{"formula": "trigonal Al6SSe5", "sg": "P3m1", "xc": "HSE06+D3", "mean atomic volume [Å^3/atom]": 25}
{"formula": "tetragonal OSeZn2", "sg": "P-4m2", "xc": "r2SCAN+D3(BJ)", "ΔH_f [eV atom⁻¹]": -1.1}
{"formula": "SrMn7O12", "sg": "Im-3", "xc": "MACE-MPA-0 (machine-learned potential)", "mean atomic volume [Å^3/atom]": 11}
{"formula": "orthorhombic CGeSi6", "sg": "Amm2", "xc": "PET-MAD-S 1.6 (machine-learned potential)", "mean atomic volume [Å^3/atom]": 18}
{"formula": "Ag3InP2O8", "sg": "C2/m", "case": "-1.5% biaxial strain in the (001) plane", "xc": "PBEsol", "electron effective mass [mₑ]": 0.46}
{"formula": "rhombohedral silver bismuth disulfide", "sg": "R-3m", "xc": "PBEsol", "electron effective mass [mₑ]": 0.26}
{"formula": "monoclinic NiSi4Ti2Zr", "sg": "Pm", "case": "-1.2% biaxial strain in the (001) plane", "xc": "PBEsol", "DOS near E_F (about ±0.2 eV) [states/eV per atom]": 0.579, "ΔE vs. the undeformed cell [meV/atom]": 2.628, "avg. in-plane stress (+ = tension) [GPa]": -2.243}
{"formula": "monoclinic CdGeNSr2", "sg": "P21/m", "xc": "PET-OMat-S (machine-learned potential)", "bulk modulus K [GPa]": 42}
{"formula": "rhombohedral As7In8N", "sg": "R3", "xc": "r2SCAN", "cell parameter a [Å]": 10.31, "lattice parameter c [Å]": 12.68, "density [g cm⁻³]": 6.221, "average nearest-neighbor distance [Å]": 2.494, "shortest As–X distance (X in the first shell) [Å]": 2.598, "longest As bond length in the first coordination shell [Å]": 2.785}
{"formula": "trigonal ordered Al4.5Ga1.5N", "sg": "P-3m1", "xc": "SevenNet-l3i5 (machine-learned potential)", "minimum optical phonon frequency ω_min at the Γ point (imaginary modes negative) [cm-1]": -96.38}
{"formula": "trigonal Ag2LiSb2Yb", "sg": "P-3m1", "case": "+3% biaxial strain in the (0001) plane", "xc": "v2-sregTM", "remark": "4f levels left out", "theoretical band gap [eV]": 0.0}
{"formula": "BaSr2AlO4F", "sg": "I4/mcm", "case": "-1.6% biaxial strain in the (110) plane", "xc": "SevenNet-l3i5 (machine-learned potential)", "ΔE vs. the undeformed cell [meV/atom]": 4.622, "avg. in-plane stress (+ = tension) [GPa]": -3.099}